## clean Cu(111) surface, reaction CoCp2 → C10H9Co* + H* (by C-H scission; CoCp2 = bis(cyclopentadienyl)cobalt) at a full inhibitor layer of acetylacetone (enol) (bound by Hacac → C5H7O2* + ½ H2; 2.7 per nm²), surface cell area 1.48 nm²
r2SCAN+rVV10 results
remark: the inhibitors move aside, over an unknown barrier
TS bond length of the reacting C–H pair: 1.63 Å
TS bond length of the reacting H–Cu pair: 1.57 Å
TS bond length of the reacting C–Cu pair: 2.40 Å

## clean W(110) surface, reaction Ru(EtCp)2 → C14H17Ru* + H* (by C-H scission; Ru(EtCp)2 = bis(ethylcyclopentadienyl)ruthenium) at a full inhibitor layer of acetylacetone (enol) (bound by Hacac → C5H7O2* + ½ H2; 2.7 per nm²), surface cell area 1.48 nm²
r2SCAN+rVV10 results
remark: an unconfirmed saddle
TS bond length of the reacting C–H pair: 1.59 Å
TS bond length of the reacting H–W pair: 1.81 Å
TS bond length of the reacting C–W pair: 2.49 Å

## clean Ru(0001) surface, reaction Hf(NMe2)4 → C8H23HfN4* + H* (by C-H scission; Hf(NMe2)4 = tetrakis(dimethylamido)hafnium) at a full inhibitor layer of HCOOH (bound by HCOOH → CHO2* + ½ H2; 7.6 per nm²), surface cell area 1.57 nm²
r2SCAN+rVV10 results
remark: the inhibitors move aside, over an unknown barrier
TS bond length of the reacting C–H pair: 1.52 Å
TS bond length of the reacting H–Ru pair: 1.81 Å
TS bond length of the reacting C–Ru pair: 3.22 Å